We ran optB86b-vdW on a (001) film of Au2 Ni1 Zn2 (film thickness ~11 Å, plane indexed on the ordered lattice) and found that its workfunction is 4.58 eV.
We ran optB88-vdW on a (110) film of Ba2 Sr1 Zn1 (roughly 8 Å in thickness, outermost Ba sites occupied by Rb) (remark: doubtful) and found that its workfunction is 1.05 eV.
When the (001) face of monoclinic Au8 Ga2 Sc1 (C2/m) (13.0 Å thin film) is calculated with hybrid DFT (HSE06), the workfunction is 4.32 eV.
We ran hybrid DFT (HSE06) on the (0001) face of trigonal Hf6 In2 N1 (P3̄m1) (15.3 Å thin film) and found that its workfunction is 4.27 eV.
When the (100) face of orthorhombic Al1 Ni1 W1 (Cmmm) (8.1 Å thin film) is calculated with HISS+SOC, the workfunction is 4.56 eV.
We ran DFT-PBEsol on the (110) surface of Ba2EuReO6 (Fm-3m) (6.0 Å film) (remark: not the ground state) and found that its workfunction is 2.55 eV.
When the (101) surface of Hf4MoGe3 (I4/mcm) (9.3 Å film) is calculated with HSEsol, the workfunction is 3.90 eV.
We ran DFT (r2SCAN) on the (112̄0) face of rhombohedral Ga1 O2 Pd1 (R3̄m) (7.3 Å thin film) and found that its workfunction is 4.42 eV.
When the (110) surface of Ti3FeIr2 (P4/mmm) (8.2 Å film) is calculated with DFT-PBEsol, the workfunction is 4.43 eV.
We ran DFT-PBEsol on the (100) face of tetragonal Mn1 Pt7 Si2 (I4/mmm) (5.9 Å thin film) (remark: not the ground state) and found that its workfunction is 5.15 eV.
We ran DFT-PBEsol on a (010) film of B2 Ca1 Ir2 (roughly 9 Å in thickness, outermost Ca sites occupied by Mg) and found that its workfunction is 5.05 eV.
We ran r2SCAN+D3(BJ) on the (100) face of tetragonal Mg2 Sc1 Zn1 (I4/mmm) (4.5 Å thin film) and found that its workfunction is 3.65 eV.